an isolated pair of neutral Rb and Nb atoms, lowest electronic state found, relative to the separate atoms | scalar-relativistic Hartree-Fock (remark: not checked against measurements) | interatomic potential energy U(r) at r = 2.2 Å 3.240 eV | interatomic potential energy U(r) at r = 2.4 Å 1.978 eV | interatomic potential energy U(r) at r = 2.6 Å 1.300 eV | interatomic potential energy U(r) at r = 2.8 Å 0.851 eV
an isolated pair of neutral Ne and Mg atoms, lowest electronic state found, relative to the separate atoms | scalar-relativistic MP2 (remark: not checked against measurements) | interatomic potential energy U(r) at r = 0.8 Å 90.69 eV | interatomic potential energy U(r) at r = 0.9 Å 54.60 eV | interatomic potential energy U(r) at r = 1 Å 32.79 eV | interatomic potential energy U(r) at r = 1.1 Å 19.89 eV | interatomic potential energy U(r) at r = 1.2 Å 12.26 eV | interatomic potential energy U(r) at r = 1.3 Å 7.726 eV
Co + Xe system (two neutral atoms in free space), lowest state found, E(AB) − E(A) − E(B) | scalar-relativistic ωB97M-V (remark: not checked against measurements) | interatomic potential energy U(r) at r = 0.3 Å 8951.2 eV | interatomic potential energy U(r) at r = 0.35 Å 6028.8 eV | interatomic potential energy U(r) at r = 0.4 Å 4229.5 eV | interatomic potential energy U(r) at r = 0.45 Å 3020.5 eV | interatomic potential energy U(r) at r = 0.5 Å 2154.3 eV | interatomic potential energy U(r) at r = 0.6 Å 1163.4 eV
isolated neutral Bi–Bi atom pair, lowest state found, E(AB) − E(A) − E(B) | scalar-relativistic MP2 (remark: not checked against measurements) | interatomic potential energy U(r) at r = 0.9 Å 740.8 eV | interatomic potential energy U(r) at r = 1 Å 468.9 eV | interatomic potential energy U(r) at r = 1.1 Å 300.1 eV
Mo + Os system (two neutral atoms in free space), lowest state found, E(AB) − E(A) − E(B) | scalar-relativistic PBE0 (remark: not checked against measurements) | interatomic potential energy U(r) at r = 0.8 Å 645.7 eV | interatomic potential energy U(r) at r = 0.9 Å 380.0 eV | interatomic potential energy U(r) at r = 1 Å 225.6 eV
an isolated pair of neutral Zn atoms, lowest electronic state found, relative to the separate atoms | scalar-relativistic CCSD(T) (remark: not checked against measurements; less sure, as one determinant describes the pair poorly) | interatomic potential energy U(r) at r = 0.9 Å 168.1 eV
P + Ta system (two neutral atoms in free space), lowest state found, E(AB) − E(A) − E(B) | scalar-relativistic ωB97M-V (remark: not checked against measurements; lacks spin-orbit coupling, which matters here) | interatomic potential energy U(r) at r = 1.5 Å 10.46 eV | interatomic potential energy U(r) at r = 1.6 Å 4.553 eV | interatomic potential energy U(r) at r = 1.8 Å -1.706 eV | interatomic potential energy U(r) at r = 2 Å -3.745 eV
N + Sb system (two neutral atoms in free space), lowest state found, E(AB) − E(A) − E(B) | scalar-relativistic MP2 (remark: not checked against measurements) | interatomic potential energy U(r) at r = 0.15 Å 11640.0 eV | interatomic potential energy U(r) at r = 0.2 Å 6759.7 eV | interatomic potential energy U(r) at r = 0.25 Å 4189.3 eV | interatomic potential energy U(r) at r = 0.3 Å 2749.7 eV | interatomic potential energy U(r) at r = 0.35 Å 1906.1 eV | interatomic potential energy U(r) at r = 0.4 Å 1378.4 eV